Simulation summary

Calculations on P substituting for C at the Si-core basal-plane 90° Shockley partial in carborundum (space group P6₃mc) (4H polytype, Burgers vector 1/3⟨1-100⟩, line along ⟨11-20⟩, glide plane (0001), core structure: glide set, with the double-period reconstruction, one defect per 12.3 Å of line) with HSE06 on r2SCAN geometries (remark: not checked against measurements) yield a ground-state charge of the core-segregated defect with EF at the middle of the band gap of 1 e and a ground-state charge of the defect in bulk material away from the dislocation, EF at the middle of the band gap of 1 e.

With DFT-HSE06, we obtain for a gallium vacancy near the interface of HfO₂ with the (110) surface of GaAs (5.0 Å into the GaAs from interface 2, lower (110) GaAs surface against HfO₂, 4 As nearest neighbours) (remark: one site in one model; a metastable level; the defect moves or rebonds away from this site; this method missed its lab check) an E(+1/0) − EV, with EV of amorphous HfO₂ of 3.98 eV and a separation between the amorphous HfO₂ conduction-band edge and the +1/0 trap level, EC − Et of 1.57 eV.